Computed values

Crystal  System  Functional  Remark  Equilibrium charge state over the entire bandgap of amorphous In3GaZn2O8 [e]
interstitial Na near the interface of amorphous HfO2 on amorphous In3GaZn2O8  0.5 Å into the amorphous In3GaZn2O8 from interface 2, bonded to 5 O + 1 Zn at charge +1  DFT (r2SCAN)  one site in one model; shallow levels aren't counted; includes a wider rearrangement of the stack  1